Computed values

Within r2SCAN+rVV10, a single Ti adatom on monolayer h-BN under 1.5% of biaxial tension (remark: this method missed its lab check on metal adatoms) is found to have an adsorption energy from the free atom (negative if bound) of -0.904 eV.

Within HSE06+D3(BJ)//r2SCAN+rVV10, a single Ni adatom on monolayer WSe2 under 3% of biaxial tension (remark: the same calculation in r2SCAN+rVV10 missed its lab check on metal adatoms; the adatom is metastable, as it's lower once it enters or rearranges the surface) is found to have an adsorption energy from the free atom (negative if bound) of -2.049 eV.

one Sb atom adsorbed on Si(111) with each topmost Si atom capped by a single F was studied in r2SCAN+rVV10 (remark: not checked against measurements; the adatom is metastable, as it's lower once it enters or rearranges the surface; an idealized termination), where its adsorption energy from the free atom (negative if bound) equals -0.118 eV.

Within PBEsol, Co/Ta(2 ML)/Mo(110) (single adatom, pseudomorphic film) (remark: the same calculation in r2SCAN+rVV10 missed its lab check on metal adatoms; functionals disagree on its spin; the added element's arrangement is assumed) is found to have an adsorption energy from the free atom (negative if bound) of -5.438 eV.

a single In adatom on Rh(111) was studied in PBEsol (remark: the same calculation in r2SCAN+rVV10 missed its lab check on metal adatoms), where its adsorption energy from the free atom (negative if bound) equals -3.703 eV.

a single Au adatom on Ir(111) under 3% of biaxial compression was studied in RPBE (remark: the same calculation in r2SCAN+rVV10 missed its lab check on metal adatoms), where its adsorption energy from the free atom (negative if bound) equals -2.297 eV.

Within r2SCAN+rVV10, a single Ti adatom on W(211) (remark: this method missed its lab check on metal adatoms; the program warned about an electronic state; the slab's magnetism may be an artefact) is found to have an adsorption energy from the free atom (negative if bound) of -5.598 eV.

Within RPBE, an individual nitrogen atom on otherwise adsorbate-free NiSi(010) (Pnma indexing, smallest lattice constant b) (remark: not checked against measurements; the thin slab distorts; the surface is metastable, as it has a lower form) is found to have an adsorption energy from the free atom (negative if bound) of -5.403 eV.

Within r2SCAN+rVV10, one adsorbed N atom on the bare (100) surface of TiC (remark: not checked against measurements) is found to have an adsorption energy from the free atom (negative if bound) of -5.091 eV.

an adsorbed Co monomer on Cu(111) with a quarter monolayer of Co alloyed into the top layer was studied in RPBE (remark: the same calculation in r2SCAN+rVV10 missed its lab check on metal adatoms; the added element's arrangement is assumed), where its adsorption energy from the free atom (negative if bound) equals -2.997 eV.

Within RPBE, a single Ir adatom on Au(111) under 3% of biaxial compression (remark: the same calculation in r2SCAN+rVV10 missed its lab check on metal adatoms; functionals disagree on its spin) is found to have an adsorption energy from the free atom (negative if bound) of -3.063 eV.

a single Au adatom on graphene under 1.5% of biaxial tension was studied in PBEsol (remark: the same calculation in r2SCAN+rVV10 missed its lab check on metal adatoms), where its adsorption energy from the free atom (negative if bound) equals -0.444 eV.

Within HSE06+D3(BJ)//r2SCAN+rVV10, an adsorbed Zn monomer on clean HfO2(-111) (monoclinic phase) (remark: the same calculation in r2SCAN+rVV10 missed its lab check on metal adatoms) is found to have an adsorption energy from the free atom (negative if bound) of -0.453 eV.

Within PBEsol, one Mo adatom on 0.25 ML N/Pt(111) (remark: the same calculation in r2SCAN+rVV10 missed its lab check on metal adatoms; the adatom is metastable, as it's lower once it enters or rearranges the surface; the added element's arrangement is assumed) is found to have an adsorption energy from the free atom (negative if bound) of -5.859 eV.

a single silicon atom on the (100) face of palladium was studied in PBEsol (remark: not checked against measurements), where its adsorption energy from the free atom (negative if bound) equals -7.507 eV.

Within rev-vdW-DF2, Ir/wurtzite ZnO(10-10) (single adatom, bare surface) (remark: the same calculation in r2SCAN+rVV10 missed its lab check on metal adatoms; the adatom is metastable, as it's lower once it enters or rearranges the surface) is found to have an adsorption energy from the free atom (negative if bound) of -3.356 eV.

Within HSE06+D3(BJ)//r2SCAN+rVV10, a single Au adatom on Ge(100)-(2×1), with one H on each dimer atom (remark: the same calculation in r2SCAN+rVV10 missed its lab check on metal adatoms; the adatom is metastable, as it's lower once it enters or rearranges the surface) is found to have an adsorption energy from the free atom (negative if bound) of -2.019 eV.

a single copper atom on the (110) face of vanadium was studied in PBEsol (remark: the same calculation in r2SCAN+rVV10 missed its lab check on metal adatoms), where its adsorption energy from the free atom (negative if bound) equals -3.872 eV.

Within r2SCAN+rVV10, a single platinum atom on the (100) face of nickel (remark: this method missed its lab check on metal adatoms) is found to have an adsorption energy from the free atom (negative if bound) of -5.878 eV.

Within PBEsol, one adsorbed Bi atom on the bare (110) surface of InAs (remark: the same calculation in r2SCAN+rVV10 missed its lab check on metal adatoms) is found to have an adsorption energy from the free atom (negative if bound) of -2.040 eV.

Within PBEsol, a single Mn adatom on Ti(0001) under 1.5% of biaxial compression (remark: the same calculation in r2SCAN+rVV10 missed its lab check on metal adatoms; the adatom is metastable, as it's lower once it enters or rearranges the surface; the program warned about an electronic state; functionals disagree on its spin) is found to have an adsorption energy from the free atom (negative if bound) of -3.755 eV.

a single phosphorus atom on the (0001) face of hafnium was studied in RPBE (remark: not checked against measurements; the program warned about an electronic state; the slab's magnetism may be an artefact), where its adsorption energy from the free atom (negative if bound) equals -5.179 eV.

F adatom on bare WC(0001), W-terminated was studied in r2SCAN+rVV10 (remark: not checked against measurements), where its adsorption energy from the free atom (negative if bound) equals -5.281 eV.

one adsorbed In atom on the bare (100) surface of MgO was studied in r2SCAN+rVV10 (remark: this method missed its lab check on metal adatoms), where its adsorption energy from the free atom (negative if bound) equals -0.890 eV.

a single rhenium atom on the (111) face of silver was studied in r2SCAN+rVV10 (remark: this method missed its lab check on metal adatoms), where its adsorption energy from the free atom (negative if bound) equals -2.217 eV.

an isolated Ge atom adsorbed on the basal plane of single-layer 1T-PtS2 was studied in r2SCAN+rVV10 (remark: not checked against measurements), where its adsorption energy from the free atom (negative if bound) equals -1.843 eV.

a single Cu adatom on Sn-substituted Al(111) (Sn in 1/4 of the top layer) was studied in RPBE (remark: the same calculation in r2SCAN+rVV10 missed its lab check on metal adatoms; the adatom is metastable, as it's lower once it enters or rearranges the surface; the added element's arrangement is assumed), where its adsorption energy from the free atom (negative if bound) equals -2.588 eV.

a single magnesium atom on the (0001) face of rhenium was studied in r2SCAN+rVV10 (remark: this method missed its lab check on metal adatoms), where its adsorption energy from the free atom (negative if bound) equals -2.600 eV.

a single Ti adatom on monolayer WS2 was studied in r2SCAN+rVV10 (remark: this method missed its lab check on metal adatoms; the adatom is metastable, as it's lower once it enters or rearranges the surface), where its adsorption energy from the free atom (negative if bound) equals -1.860 eV.

a single Co adatom on Cu-substituted Ru(0001) (Cu in 1/4 of the top layer) was studied in PBEsol (remark: the same calculation in r2SCAN+rVV10 missed its lab check on metal adatoms; the added element's arrangement is assumed), where its adsorption energy from the free atom (negative if bound) equals -4.918 eV.

Within PBEsol, a single Cr adatom on 4H-SiC(0001), with one H on each top Si atom (remark: the same calculation in r2SCAN+rVV10 missed its lab check on metal adatoms) is found to have an adsorption energy from the free atom (negative if bound) of -0.545 eV.

Within HSE06+D3(BJ)//r2SCAN+rVV10, a single Mg adatom on monolayer 1T-PtSe2 (remark: the same calculation in r2SCAN+rVV10 missed its lab check on metal adatoms) is found to have an adsorption energy from the free atom (negative if bound) of -0.906 eV.